Calculations on orthorhombic Ga3P2As [No. 44] with r²SCAN+D3(BJ) (remark: doubtful) yield a mean electron effective mass of 0.31 m_e. Calculations on wurtzite SiGe (+3% biaxial strain parallel to (0001)) with GFN1-xTB (tight binding) (remark: doubtful) yield a mean electron effective mass of 0.28 m_e.